Calculated properties

When trigonal SrYb(OH)2Cl2 [P3m1] is calculated with r2SCAN, the nearest-neighbour O–H distance is 0.97 Å, the nearest-neighbour Yb–O distance is 2.39 Å, the nearest-neighbour Sr–O distance is 2.43 Å and the nearest-neighbour H–Cl distance is 2.71 Å.

When tetragonal Ti2FeCo [P4/mmm] is calculated with r2SCAN, the nearest-neighbour Ti–Fe distance is 2.57 Å and the nearest-neighbour Ti–Co distance is 2.59 Å.

When RbPb2IO6 [P21/c] is calculated with r2SCAN, the nearest-neighbour I–O distance is 1.88 Å, the nearest-neighbour Pb–O distance is 2.39 Å and the nearest-neighbour Rb–O distance is 2.77 Å.

We ran r2SCAN on triclinic LaBO3 [P-1] and found that its nearest-neighbour B–O distance is 1.36 Å and its nearest-neighbour La–O distance is 2.37 Å.

When triclinic BaSi7P10 [P1] is calculated with r2SCAN, the nearest-neighbour Si–P distance is 2.19 Å and the nearest-neighbour Ba–P distance is 3.43 Å.

When AcVO4 [I41/amd] is calculated with r2SCAN, the nearest-neighbour V–O distance is 1.71 Å and the nearest-neighbour Ac–O distance is 2.56 Å.

We ran r2SCAN on orthorhombic SmNiGa2 [Cmmm] and found that its nearest-neighbour Ni–Ga distance is 2.36 Å and its nearest-neighbour Sm–Ga distance is 3.14 Å.

When monoclinic Hf2ZrNi2Rh2As4 [Pm] is calculated with r2SCAN, the nearest-neighbour Ni–As distance is 2.33 Å, the nearest-neighbour Rh–As distance is 2.45 Å, the nearest-neighbour Hf–As distance is 2.61 Å and the nearest-neighbour Zr–As distance is 2.76 Å.

When monoclinic C18H19N [C2] is calculated with r2SCAN+rVV10, the nearest-neighbour C–H distance is 1.08 Å, the nearest-neighbour C–N distance is 1.33 Å and the d_NN(C–C) is 1.39 Å.

We ran r2SCAN on monoclinic Pd6ZnIn3 [P2_1/m] and found that its nearest-neighbour Pd–Zn distance is 2.59 Å and its nearest-neighbour Pd–In distance is 2.66 Å.

We ran r2SCAN on hexagonal Ba2Cu2AsP [P-6m2] and found that its nearest-neighbour Cu–As distance is 2.46 Å, its nearest-neighbour Cu–P distance is 2.46 Å and its nearest-neighbour Ba–Cu distance is 3.35 Å.

When Ba5Si2N6 [P212121] is calculated with r2SCAN, the nearest-neighbour Si–N distance is 1.75 Å and the nearest-neighbour Ba–N distance is 2.61 Å.

When rhombohedral K4Er3TmTe8 [R-3m] is calculated with r2SCAN+rVV10, the nearest-neighbour Er–Te distance is 3.06 Å, the nearest-neighbour Tm–Te distance is 3.06 Å and the nearest-neighbour K–Te distance is 3.47 Å.

We ran r2SCAN+rVV10 on hexagonal RbPaPo3 [P6_3/mmc] and found that its nearest-neighbour Pa–Po distance is 3.10 Å and its nearest-neighbour Rb–Po distance is 4.08 Å.

When monoclinic C9H7BrCl3N3 [P2_1] is calculated with r2SCAN+rVV10, the nearest-neighbour C–H distance is 1.08 Å, the nearest-neighbour C–N distance is 1.32 Å, the d_NN(N–N) is 1.35 Å, the d_NN(C–C) is 1.37 Å, the nearest-neighbour C–Cl distance is 1.78 Å and the nearest-neighbour C–Br distance is 1.86 Å.

We ran r2SCAN+rVV10 on triclinic C10H7BF2N2O2 [P-1] and found that its nearest-neighbour C–H distance is 1.08 Å, its nearest-neighbour C–N distance is 1.30 Å, its nearest-neighbour C–O distance is 1.32 Å and its nearest-neighbour B–F distance is 1.38 Å.